DFT results

Calculations on polar orthorhombic (Pca21) ZrO2 with Ga on 6.25% of the cation sites and compensating vacancies on 1.56% of the O sites ((001) film at -3% biaxial strain, one quasi-random Zr30Ga2O63 cell, uniform polarization reversal through the tetragonal structure) with DFT (LDA) (remark: not checked against measurements) yield a ferroelectric switching energy barrier of 51.2 meV per formula unit, an energy of the polarization-reversed state with respect to the starting state, for a fixed dopant arrangement of 42.4 meV per formula unit and a ferroelectric polarization P$_{s}$ along c, half of the total reversal 2P_s of 53.8 μC cm⁻².
With HSE06 on r2SCAN+rVV10 geometries, we obtain for Mg/Ti co-substituted wurtzite AlN with cation-site fractions of 8.33% Mg and 8.33% Ti ((0001) thin film, in-plane biaxial strain +2%, one Al$_{40}$Mg$_{4}$Ti$_{4}$N$_{48}$ quasirandom supercell, homogeneous ferroelectric switching along the path through the planar h-BN-like configuration) (remark: not checked against measurements) a ferroelectric switching energy barrier of 182.3 meV per formula unit.
With r2SCAN+rVV10, we obtain for polar orthorhombic (Pca21) Hf0.5Zr0.5O2 with Al on 3.12% of the cation sites and P on 3.12% of the cation sites (stress-free, one quasi-random Hf15Zr15AlPO64 cell, uniform polarization reversal with oxygen crossing the cation planes, through Pbcm) (remark: not checked against measurements) a ferroelectric switching energy barrier of 157.8 meV per formula unit, an energy of the polarization-reversed state with respect to the starting state, for a fixed dopant arrangement of -13.5 meV per formula unit and a ferroelectric polarization P$_{s}$ along c, half of the total reversal 2P_s of 76.4 μC cm⁻².
With DFT-PBEsol, we obtain for polar o-Hf$_{0.5}$Zr$_{0.5}$O$_{2}$ co-doped on the cation sublattice with La (6.25%) and Ta (6.25%) (film orientation (001), biaxial strain 0%, one Hf$_{14}$Zr$_{14}$La$_{2}$Ta$_{2}$O$_{64}$ SQS, switching path: uniform, polar ↔ spacer layer swap) (remark: not checked against measurements) a ferroelectric switching energy barrier of 40.8 meV per formula unit, an energy of the polarization-reversed state with respect to the starting state, for a fixed dopant arrangement of -4.2 meV per formula unit and a ferroelectric polarization P$_{s}$ along c, half of the total reversal 2P_s of 51.8 μC cm⁻².